{"compound": "ZrNi5", "space_group": "Cmmm", "method": "EAM (force field)", "volume per atom [Å³ per atom]": 12}